According to PBEsol on HSE06 geometries, Cl_O-Cl_O in alpha-Al₂O₃ (R3̄c) (charge +1, spin 1/2, about C1 symmetry, nucleus: Cl with 3 Al at 2.13 to 2.28 Å, part of the defect, 2.86 Å from the atom with the most spin) (remark: this charge is never the stable one; the isotropic part lacks core polarization; in a test radical the isotropic part was over 25% off the all-electron value) has a ³⁵Cl isotropic HFCC of 5.42 MHz and an anisotropic ³⁵Cl hyperfine parameter b (A∥ = a + 2b) of 0.16 MHz.